Calculations on W2MoTe4Se2 (P3m1) with r²SCAN+SOC yield a spin splitting of the valence band of 490 meV.